Simulation summary

Calculations on HoPdAs [Pnma] with r²SCAN yield an absorption of a small sphere in water (400 to 700 nm) of 10 μm²/μm³ and an absorption of a small sphere in water (700 to 1350 nm) of 2.7 μm²/μm³.
Calculations on the palladium zinc antimonide Pd6ZnSb2 [P-62m] with r²SCAN yield an electrons per atom (filled shells, Pd 4d) of 9.4, a band centre from the Fermi level (filled shells, Pd 4d) of -2.89 eV, an electrons per atom (filled shells, Zn 3d) of 10, a band centre from the Fermi level (filled shells, Zn 3d) of -6.90 eV, an electrons per atom (filled shells, Sb 5s) of 1.6 and a band centre from the Fermi level (filled shells, Sb 5s) of -10.17 eV.
Calculations on the lithium manganese neptunium sulfide Li2MnNpS4 [P2/m] with r2SCAN shifted to the HSE06 gap yield a refractive index at 589 nm (at 37° from c) of 2.70, a refractive index at 589 nm (along b) of 3.04 and a refractive index at 589 nm (at 18° from a) of 3.48.
With r2SCAN shifted to the HSE06 gap, we obtain for Hf2ON2 [P1] an onset of direct absorption at 1 per μm of 3.77 eV, a calculated onset above band gap of 0.62 eV, an onset of direct absorption at 10 per μm of 4.20 eV, a direct absorption at 589 nm of 0.00 per μm and an efficiency of an ideal solar cell 0.5 μm thick by direct absorption of 1.0 %.
Calculations on cadmium thiogermanate [Cc] with r²SCAN yield an elastic constant (C44) of 19.2 GPa, an elastic constant (C55) of 18.2 GPa, an elastic constant (C66) of 19.2 GPa, an elastic constant (C15) of -1.0 GPa, an elastic constant (C25) of -0.1 GPa and an elastic constant (C35) of 2.8 GPa.
With r2SCAN+rVV10 shifted to the HSE06 gap, we obtain for H5IO6 [P21/c] a refractive index at long wavelengths of 1.70, an electronic permittivity of 2.90, a refractive index at 589 nm of 1.72, a birefringence at long wavelengths of 0.092, a birefringence at 589 nm of 0.094 and a Abbe number of 49.
With r2SCAN+rVV10, we obtain for the potassium neptunium tin sulfide K3NpSn2S6 [C2/m] a states at the Fermi level per eV per atom of its element (Np 6d) of 0.13, a states at the Fermi level per eV per atom of its element (Np 5f) of 0.50, a states at the Fermi level per eV per atom of its element (Sn 5s) of 0.47, a states at the Fermi level per eV per atom of its element (Sn 5p) of 0.015 and a states at the Fermi level per eV per atom of its element (S 3p) of 0.28.
With r2SCAN+rVV10, we obtain for VN3S2Br2 [P-1] an electrons per atom (filled shells, Br 4p) of 5.4 and a band centre from the valence band top (filled shells, Br 4p) of -2.26 eV.